Computed values

H_i close to the Si(001)–HfSiO4 boundary, 6.8 Å into the amorphous HfSiO4 from interface 1, the upper (001) face of Si against HfSiO4, bonded to 1 O at charge +1, bonded to 1 Hf at charge -1
functional: HISS
remark: one site in one model; the same calculation in HSE06 missed its lab check
defect level (+1/-1) above EV of silicon: 1.08 eV

H_i close to the Si(111)–SiO2 boundary, distance to interface 2 = 0.8 Å, in a-SiO2, CN(O) = 1 at q = +1, CN(Si) = 1 at q = -1
functional: TASK
remark: one site in one model; the same calculation in HSE06 missed its lab check
defect level (+1/-1) above EV of silicon: 0.31 eV

Pt_Si + H near the Si3N4/Si(001) interface, z = 3.9 Å into Si, with z = 0 at interface 1
functional: TASK
remark: one site in one model; not checked against measurements
defect level (+1/0) above EV of silicon: 0.08 eV
defect level (0/-1) above EV of silicon: 0.41 eV

W on Si's site near the interface of Si4O5N2 on Si(001), 1.4 Å into the amorphous Si4O5N2 from interface 2, at a site bonded to 1 N + 3 O
functional: TASK
remark: one site in one model; one charge is only metastable; includes a wider rearrangement of the stack; its rebonding leaves an atom further out short of a bond; the same calculation in HSE06 missed its lab check
defect level (-1/-2) above EV of silicon: 1.21 eV

nitrogen vacancy near the Si2N2O/Si(001) interface, at a depth of 1.4 Å in amorphous Si2N2O from interface 1, 3-fold coordinated by Si
functional: r²SCAN
remark: one site in one model; a metastable level in HSE06; includes a wider rearrangement of the stack; the same calculation in HSE06 missed its lab check
defect level (0/-1) above EV of silicon: 0.65 eV